Simulation summary

Compound, Space group, System, Theory, Result
P213 RhSi(100) on Pnma GeSe(100), -, -, r2SCAN+rVV10, shortest distance across 2.42 Å; interface dipole 0.286 eV
hexagonal WS₂(0001)/orthorhombic KAuO₂(001), -, -, r2SCAN+rVV10, work of separation 0.287 J/m²; shortest distance across 3.16 Å; interface dipole 2.63 eV
Mn₃FeCo₄, #123, (111) face, r2SCAN meta-GGA, surface energy 2.66 J/m²
cubic Rb₃AuO(110)/cubic CaF₂(110) junction, -, -, r2SCAN+rVV10 with HSE06 band edges, valence offset (film less substrate) 4.92 eV; conduction offset (film less substrate) -3.60 eV